With TASK, we obtain for LiAuO2 (space group C2/m) an onset of strong absorption (10 per μm) of 2.791 eV, a reflectance at 589 nm of 18.00 %, a refractive index at 589 nm of 2.474, an extinction coefficient at 589 nm of 0.000, a refractive index at 193 nm of 1.683 and an extinction coefficient at 193 nm of 0.796. Calculations on Co8AgPd (space group C2/m) with MACE-MPA-0 (machine-learned potential) yield a shear modulus (Hill average) of 72.47 GPa, a Young's modulus (Hill average) of 189.7 GPa, a highest zone-centre vibration of the computed cell of 258.1 cm⁻¹, an energy of mixing from Co4Pd and Co4Ag in the Immm structure of 4.443 meV/atom, a Poisson's ratio (Hill average) of 0.308 and a longitudinal speed of sound in a polycrystal of 5.305 km/s.